* Ba2PaZrO6 [P4/mmm]: r2SCAN unscreened Drude plasma frequency ħω_p 1.20 eV, smallest principal Drude plasma energy ħω_p 0.39 eV, lowest plasmon excitation energy 0.89 eV, transparency window width above the plasmon energy 4.49 eV, αs (opaque sample) 86 %, visible light transmission (VLT) through a 10 nm film 95 %
* CaAu2In2 [P21/m]: r2SCAN real part of the relative permittivity at 633 nm -11, absorptive part ε2 of the complex permittivity for 633 nm light 24
* tetragonal La12In3Ga [P4/mmm]: r2SCAN net magnetization 0.062 T, spin polarization ratio at the Fermi level 14 %
* Y2Pd4Ga5 [Fmmm]: r2SCAN width of the hyperbolic frequency range 0.00 eV, average interband ε₂ between 800 and 2500 nm 40
* triclinic C8H21NO4S [P-1]: r2SCAN+rVV10 stiffness coefficient c44 6.9 GPa, stiffness coefficient c55 5.0 GPa, stiffness coefficient c66 12.2 GPa, stiffness coefficient c14 -1.7 GPa, stiffness coefficient c15 0.5 GPa, stiffness coefficient c16 -1.2 GPa
* orthorhombic MgPd5Pt2 [Pbam]: r2SCAN average interband ε₂ between 800 and 2500 nm 58
* La2MgCoAl [P4/mmm]: r2SCAN average La Bader charge 1.00 e, average Mg Bader charge -0.38 e, average Co Bader charge -2.18 e, average Al Bader charge 0.56 e
* orthorhombic KPdPuS3 [Cmcm]: r2SCAN 3p-projected electron count per K site in the occupied bands 6.0, VBM-referenced center of mass of the occupied K 3p partial DOS -14.00 eV, 4d-projected electron count per Pd site in the occupied bands 9.0, VBM-referenced center of mass of the occupied Pd 4d partial DOS -2.75 eV, 6d-projected electron count per Pu site in the occupied bands 2.5, 5f-projected electron count per Pu site in the occupied bands 5.2
* rhombohedral BaNiRh2 [R-3m]: r2SCAN DOS(EF) 0.78 per eV per atom
* monoclinic Ca2SnMoO6 [P21/c]: r2SCAN depth of the other spin channel's band edge below the valence band maximum 2.93 eV, energy separation between the spin-up and spin-down conduction band minima 0.72 eV
* monoclinic Sr3Fe2IrO9 [C2/m]: r2SCAN+U effective mass of holes at 2° to the c-axis 1.8 mₑ, hole eff. mass (b direction) 1.9 mₑ, hole effective mass at 2° from the a* axis 18 mₑ
* rhombohedral Mg2TeI2 [R-3m]: r2SCAN+rVV10 shifted to the HSE06 gap calculated absorption onset relative to the band gap 0.84 eV, direct absorption edge (α = 10 μm⁻¹) 3.80 eV, α_direct at λ = 589 nm 0.00 per μm, ideal solar conversion efficiency of a 0.5 micron thick PV cell without phonon-assisted absorption 2.1 %
* Au5Zn4In [P4/mmm]: r2SCAN average QTAIM atomic volume of Au 20.4 Å³, average QTAIM atomic volume of Zn 11.4 Å³, average QTAIM atomic volume of In 17.7 Å³
* SrLaPt [P4/mmm]: r2SCAN ε″ (interband, 0.5 eV) 14, ε″ (interband, 0.75 eV) 28, ε″ (interband, 1 eV) 23, ε″ (interband, 1.25 eV) 29, ε″ (interband, 1.5 eV) 21, ε″ (interband, 2 eV) 14
* tetragonal Sr2Pt4Ga3Sn [P-4m2]: r2SCAN 5s-projected electron count per Sn site in the occupied bands 1.4, Sn 5s-band center vs. EF (occupied states) -7.79 eV, 5p-projected electron count per Sn site in the occupied bands 2.8, Sn 5p-band center vs. EF (occupied states) -3.48 eV
* orthorhombic Ca2AgO2(AsO4) [Cmc21]: r2SCAN with spin–orbit coupling SOC-corrected r2SCAN band gap 1.51 eV